Computed values

compound, case, functional, remark, axial ⁹¹Zr hyperfine coupling b (A∥ = a + 2b) [MHz]
baddeleyite (zirconium oxide), "defect pair of a substitutional hafnium impurity at the zirconium site and a substitutional chlorine impurity at the oxygen site (Hf_Zr–Cl_O), charge 0, spin 1/2, on the O site with 3 Zr at a mean 2.09 Å, about C1 symmetry, nucleus: Zr with 7 O at 2.06 to 2.30 Å, 3.3 Å from the atom with the most spin", r2SCAN on HSE06 geometries, "hardly checked against measurements for such a metal; the orbital term is left out, and may be large; the isotropic part lacks core polarization; in a test radical the isotropic part was over 25% off the all-electron value", -0.69